Calculated properties

| crystal | symmetry | system | theory | result |
|---|---|---|---|---|
| AuCu3-type ScIn3 | Pm-3m | (1 1 1) facet | r²SCAN | surface formation energy 0.58 J m⁻² |
| Cd2GaC | P-31m | - | r²SCAN | rms group velocity of electrons at the Fermi energy 7.75 10⁵ m/s; plasma frequency along the a axis 5.27 eV; plasma frequency along the b axis 5.27 eV; ωp,c 0.77 eV |